harmonic transition-state theory on rev-vdW-DF2 run on the reaction Ru(PF3)5* → Ru(PF3)4* + PF3* on Ru(0001) precovered with 1.9 PF3 per nm², 1.59 nm² cell (remark: this method missed its lab check on clean surfaces' barriers; any barrier to entering the layer is left out; the saddle is mainly another motion than the bond's breaking; may be too fast, as any rise to the separated fragments isn't counted; further bonds break past the saddle) finished: log10 of the reactive sticking coefficient at 300 °C, neglecting site blocking by the layer = -4.7
DFT-r2SCAN run on amorphous InGaZnO_x (In/Ga/Zn molar ratio 2/1/1), O atom (bonded to 3 In and 1 Ga; 3.30 Å from the defect) at an O vacancy holding two H (charge 0; as two H on metals; the missing O was bonded to 1 In, 2 Ga and 1 Zn; nearest metals Ga at 1.7 Å, Zn at 1.8 Å, In at 2.2 Å, Ga at 3.1 Å and In at 3.7 Å) (remark: such values missed their lab check; a learned potential made the glass) finished: ¹⁷O NMR quadrupolar coupling parameter C_Q = -3.86 MHz, EFG asymmetry parameter η = 0.75
HISS run on oxygen interstitial close to the amorphous ZrO2/amorphous Al2O3 interface, 3.2 Å inside a-ZrO2 from interface 2, coordinated by 2 O (q = +2) or 3 Zr (q = -2), EF = EV of a-ZrO2, O2 molecule reference (remark: one site in one model; its depth differs with its charge; not checked against measurements) finished: formation energy of the defect with charge q = +2 = -2.44 eV
PBEsol on HSE06 geometries run on rutile GeO2 (P42/mnm), Tc on Ge's site, charge -1, spin 1, about D2h symmetry, nucleus: Ge with 6 O at 1.84 to 1.92 Å, 3.46 Å from the atom with the most spin, mean of 4 alike (remark: the isotropic part lacks core polarization) finished: isotropic ⁷³Ge hyperfine constant = -6.62 MHz, ⁷³Ge anisotropic hf coupling A_aniso (A∥ = A_iso + 2A_aniso) = -0.18 MHz
optB88-vdW//rev-vdW-DF2 run on reaction Ru(acac)2(CO)2* → Ru(acac)(CO)2* + acac* on Al-terminated RuAl(100) precovered with 1.9 CH3CH(CH2)CH3 per nm², 1.61 nm² cell, acac: acetylacetonate (remark: the same calculation in rev-vdW-DF2 missed its lab check on clean surfaces' barriers; the clean surface was searched harder than the layer) finished: change in apparent activation energy relative to the clean surface, both measured from the gas phase = -0.94 eV
r2SCAN+rVV10 on rescaled r2SCAN geometries run on tetragonal Ti2CN (I41/amd), B at a vacancy trap on the N sublattice, B coordinated to 6 Ti, one C atom shifted from its own site onto the N sublattice (remark: not checked against measurements) finished: interstitial B–vacancy binding energy without zero-point correction (positive = attractive) = 3.91 eV, Eb(B–vacancy) for interstitial B (positive = bound, incl. r²SCAN ZPE) = 3.93 eV
PBEsol ΔSCF on r2SCAN+rVV10 geometries run on hydroxylated monoclinic HfO2 (-111) facet with 2.3 terminal OH and 2.3 μ-OH groups per nm², C atom (in C2H6GaO; bonded to 2 H, C and Ga) of the adsorbed product of the step O-GaEt2* + H2O → O-GaEt(OH)* + C2H6 (earlier: GaEt3 binds at O-H and loses Et as C2H6), at a coverage of 0.76/nm² (remark: not checked against measurements; the product may have lower forms) finished: core-level binding-energy shift of C 1s with respect to C bonded to 2 H, C and Ga in GaEt3 vapor = 0.08 eV
DD-PBE0 on HSE06 geometries run on wurtzite GaN (P63mc), Zn on Ga's site next to a vacancy of N, charge +1, spin 1/2, about Cs symmetry, nucleus: Ga with 4 N at 1.93 to 1.98 Å, 3.08 Å from the atom with the most spin, mean of 2 alike (remark: this charge is never the stable one) finished: nuclear quadrupole coupling constant (NQCC) of gallium-69 = 11.1 MHz, Voronoi spin population of the atom = 0.005 electrons
r2SCAN on r2SCAN+rVV10 geometries run on hydroxylated (0001) surface of α-Al2O3 with a bridging OH density of 15.3 nm⁻², C atom (in C6H14O3V; bonded to 3 H and C; one of 4 alike) of the adsorbed product of the step O-H* + VO(OiPr)3 → O-VO(OiPr)2* + iPrOH, at a coverage of 0.73/nm² (remark: the product may have lower forms) finished: net Bader charge of the carbon atom in the ground state = 0.04 e, atoms-in-molecules (AIM) charge on C with the core vacancy present and its charge counted = -1.10 e, number of electrons gained by the adsorbate on core-hole formation from Bader analysis, which overestimates the charge transfer = 0.15, initial-state ΔBE(C 1s) range across like atoms (max − min) = 0.27 eV
B3LYP-D4/C-PCM run on second transition state in the aqueous cleavage of the Si-Si bond of Si(SiH3)2(OH)-SiH3 (a cluster model of silicon) by water, 6 further explicit waters, in pure water, associative path; at this point: H transfer finished: Si–Si(leaving group) distance = 2.903 Å, modulus of the imaginary frequency ωi = 545 cm⁻¹
r2SCAN+rVV10 run on amorphous Si3N4 with surface concentrations [F] = 4.3 nm⁻² and [NH] = 4.3 nm⁻², etch step H(g) → H (on the site's neighbour N), with none of the surface's bonds parted (the first reaction of H• near the Si-N back bond (to *NH) of (*N)2(*NH)SiF), near the site: one N that starts bonded to H at 1.01, Si at 1.69 and Si at 1.71 Å, 1.16 nm² cell (remark: one patch of a glass that a learned potential made; one site of one small amorphous model; the surface is metastable, as it has a lower form) finished: Hirshfeld charge on the reacting H atom at the transition state = -0.01 e
DFT-r2SCAN run on monoclinic zirconium oxide, H in an interstitial position adjacent to a Ta-on-Zr substitution (H_i–Ta_Zr), charge -1, C1 symmetry, local vibrational mode: the highest of 3, mainly a stretch of Ta-H finished: KE(defect H)/KE(mode) = 0.99
DFT-PBEsol run on theta-tantalum(III) nitride, vacancy-mediated vanadium diffusion on the Ta sublattice, path: the lowest for long-range travel within one plane (remark: not checked against measurements) finished: migration energy = 3.48 eV, migration volume ΔVm = ∂Em/∂P = 3.0 Å^3, rate of change of the diffusion barrier with equibiaxial tensile strain in the (001) plane = -149 meV/%, lowest (signed) strain coefficient of the migration energy among orientations, under uniaxial tension along [100] = -113 meV/%, maximum strain derivative of the migration barrier over orientations, uniaxial stress along [100] (tensile strain positive) = 68 meV/%
ωB97M-V/SMD//B3LYP-D4 run on aqueous Si(OSiH3)F2-OSiH3 + H3PO4 reaction (Si–O cleavage, SiO2 cluster model), explicit solvation by 6 further H2O, 1 mol dm⁻³ etchant, associative mechanism as an alternative to the lowest route found (remark: this method missed its lab check) finished: Gibbs energy of activation at 25 °C taken as the largest increase from the reactants or any preceding minimum = 68.8 kJ mol⁻¹
rev-vdW-DF2 run on the reaction cyclo[CCHCHCHCH]* → cyclo[CCCHCHCH]* + H* on Sc/Si-terminated ScSi(010) (axes c < a < b) finished: r(C···H) of the scissile bond in the transition structure = 1.82 Å, magnitude of the TS imaginary frequency with the slab atoms held fixed = 730 cm⁻¹, net adsorbate charge at the transition state from Bader analysis = -2.32 e, ZPE correction to Ea,fwd = -0.24 eV
DFT-HSE06 run on anatase TiO2 (I41/amd), Mo on Ti's site (remark: less sure for a partly filled d or f shell; the host's gap is unsure) finished: (+2/+1) thermodynamic transition level above the valence band edge = 2.81 eV, (+2/+1) thermodynamic transition level below the conduction band edge = 0.86 eV
HSE06 ΔSCF run on nitrided SiO2/4H-SiC(11-20), Si atom (bonded to 1 H at 1.78 Å and 4 C at 1.90 to 1.95 Å; bonded to the added H; 6.8 Å into the 4H-SiC from the interface) at interstitial H (charge -1; 6.8 Å into the 4H-SiC from the interface) in a stack (remark: atoms' shifts narrowly missed their lab check; one small model of the interface; the frozen core made Si's shifts 12% too large in test molecules) finished: Si 2p binding energy shift with respect to the same atom without the defect = -0.57 eV
RPBE//r2SCAN+rVV10 run on amorphous SiO2 with 4.1 OH/nm², reaction O-H* + O-Cu(dmap)* → (O)2Cu* + Hdmap (later ligand exchange; following O-H* + Cu(dmap)2 → O-Cu(dmap)* + Hdmap; the grafted Cu is bonded to one O of the surface; dmap = 1-dimethylamino-2-propoxo), surface cell area 1.45 nm² (remark: not checked against measurements; may be largely strain; one patch of a glass that a learned potential made) finished: reaction energy ΔEr to the isolated products = 1.44 eV, ΔE(ads. products), pre-desorption reaction energy = 0.24 eV, desorption energy E_des (gaseous product) = 1.20 eV
r2SCAN with a full core hole run on amorphous InGaZnO_x (In/Ga/Zn molar ratio 3/2/1), O atom (neighbours Ga at 1.90 Å (which has 5 O), In at 2.15 Å (6 O), Zn at 2.20 Å (5 O), In at 2.27 Å (5 O)), pristine, quenched model 3, 1 eV broadening, energies calibrated against the measured ZnO peak (remark: not checked against measurements; a learned potential made the glass) finished: O K-edge XANES peak height (absolute cross section, peak 1 of 4) = 1.26 Mb, cross section at the 2nd of 4 maxima in the O K-edge NEXAFS = 0.64 Mb, O K-edge absorption cross section at the 3rd of 4 peaks = 0.60 Mb, σ_abs at the 4th of 4 O K-edge maxima = 0.41 Mb
HISS run on zircon (ZrSiO4), O-site vacancy (VO), total magnetic moment 0 μB for q = 0 and 1 μB for q = -1 (remark: this method missed its lab check) finished: (0/−1) thermodynamic transition level above the valence band edge = 6.51 eV, (0/−1) thermodynamic transition level below the conduction band edge = 0.91 eV
harmonic transition-state theory on r2SCAN+rVV10//rev-vdW-DF2 run on splitting of chemisorbed CH3CH2CH2 into adsorbed CH3CH2CH and a hydrogen adatom on Al-terminated Ni2Al3(10-11) (remark: the same calculation in rev-vdW-DF2 missed its lab check on barriers) finished: log10 of the forward rate coefficient in s⁻¹ at 200 °C = -1.6, log10 of the forward rate coefficient in s⁻¹ at 300 °C = 0.9, log10 of the forward rate coefficient in s⁻¹ at 400 °C = 2.7, log10 of the reverse rate constant in s⁻¹ at 300 °C, per site at unit coverages = 0.6
r2SCAN+rVV10 run on short-circuited metal-insulator-metal stack (metal: Mo(110), insulator: wurtzite Al0.67Sc0.33N(0001)), 8 cation planes thick, ordered alloy with zigzag chains of the rarer cation, bcc Mo strained to fit the film, single domain, with Mg in place of all the outermost cations at its top interface, polarized away from the top interface, planes counted from the interface that the polarization points away from (remark: not checked against measurements) finished: average Bader charge of the cations in cation plane 7 = 2.24 e, average Bader charge of the cations in cation plane 8 = 2.06 e
DFT-r2SCAN run on amorphous indium-zinc oxide (1:5 In:Zn), Zn atom (bonded to 4 O; 2.17 Å from the defect) at an O vacancy holding two H (charge +2; as one H on metal and a hydroxyl; the missing O was bonded to 4 Zn; nearest metals Zn at 1.9 Å, Zn at 2.0 Å, Zn at 2.2 Å, Zn at 2.4 Å and Zn at 2.7 Å) (remark: such values missed their lab check; a learned potential made the glass; the sign means little, as η is near 1) finished: ⁶⁷Zn C_Q = 10.8 MHz, EFG asymmetry parameter η = 0.97
r2SCAN+rVV10 run on layered hexagonal AlN co-doped with 8.33 cat% Ca and 8.33 cat% Ti, held flat, epitaxially strained to the (0001) plane of the wurtzite phase at -1% biaxial strain, single Al40Ca4Ti4N48 SQS finished: V per cation = 19.43 Å^3, c-to-a ratio = 1.438, mean in-plane stress (tensile positive) = -36.9 GPa
r2SCAN+rVV10 run on (001)-oriented tetragonal P4mm BaTiO3 sandwiched between SrO-terminated SrRuO3(001) (bottom) and Ir(001) (top), with the electrodes shorted, 17-cation-plane film with TiO2 terminations, cubic-perovskite SrRuO3 and fcc Ir matched to the film in-plane lattice, sharp interfaces, single domain, P pointing toward the bottom interface (remark: not checked against measurements; sensitive to spin; a band edge is near the Fermi level in r2SCAN+rVV10, so carriers may spill into the film) finished: normal component of the electric field within the film (negative if directed against the polarisation) = -0.8 MV/cm
DFT-r2SCAN run on ordered Hf0.5Zr0.5O2 (Pc), H in an interstitial position adjacent to a W-on-Hf substitution (H_i–W_Hf), net spin moment: 1 μB for charge +2, 2 μB for charge +1, metastable defect configuration for charge +2 (remark: the pair isn't bound at some charges; the host also self-traps holes; from an extrapolated curve; such barriers missed their lab check, and real ones can be far lower) finished: classical activation energy for hole capture at charge +1, from the CC diagram = 0.78 eV
rev-vdW-DF2 on r2SCAN+rVV10 geometries run on amorphous SiOₓ with x = 1.5 (modelled as Si44O66), one triplet O2 molecule (remark: not checked against measurements; the glass is a bond-switching model; the search can miss sites where the gas takes an electron or reacts) finished: median Ea for permeation (highest transition state on the easiest route through the glass vs. the free gas, n = 5 cells) = 0.71 eV, migration barrier from the lowest-energy site to the highest saddle point on the most favorable path through the glass, median across 5 simulation cells = 0.94 eV
CCSD(T) with measured sublimation enthalpies run on reaction Ir(Me-amd)(CO)2(g) + 1/2 O3(g) → Ir(s) + CH3NC(CH3)NCH2(g) + 2 CO(g) + 1/2 O2(g) + 1/2 H2O(g), Me-amd: N,N'-dimethylacetamidinate finished: enthalpy of reaction at 298 K = -0.03 eV
HSE06 on r2SCAN geometries run on cubic cerium(IV) oxide (Fm-3m), decohesion between adjacent (110) planes, CaF2-type, interlayer spacing of 1.92 Å at the cleavage plane, mixed Ce–O termination on both faces (remark: not checked against measurements; may depend on the slab's thickness) finished: relaxed work of separation W_sep in the 1×1 surface cell (both surfaces combined) = 2.34 J m-2
ωB97X-D3(BJ) run on AlH(CH3)2 + CH3CH2OH → Al(CH3CH2O)(CH3)2 + H2 TS (protolysis, gas phase), on the singlet potential energy surface finished: interatomic distance of the nascent H-H bond = 1.06 Å, MBO of the forming H–H bond = 0.43
RPBE//rev-vdW-DF2 run on reaction Hf(HN(CH3)2)(N(CH3)2)CpN* → Hf(N(CH3)2)CpN* + HN(CH3)2* on Hf/N-terminated HfN(100) (remark: this method puts whole depositions too far uphill) finished: reaction energy with each species adsorbed separately = -0.67 eV
r2SCAN on HSE06 geometries run on 4H-SiC (P63mc), Mg on Si's site next to Mg on Si's site, 4H polytype, charge +1, spin 5/2, on the hexagonal site of Si and the quasi-cubic site of Si, about Cs symmetry finished: combined contribution of all carbon atoms to the net spin magnetisation = 4.62 electrons, combined contribution of all magnesium atoms to the net spin magnetisation = 0.26 electrons, combined contribution of all silicon atoms to the net spin magnetisation = 0.12 electrons